DFT results

MnIn2Ba2O6 (space group I4/mmm) / GGA-PBE / calculated bandgap 0.0 eV
Ag5InSnSb (space group Pmm2), +3% biaxial strain in the (001) plane, other dimensions held / PW91 / calculated bandgap 0.0 eV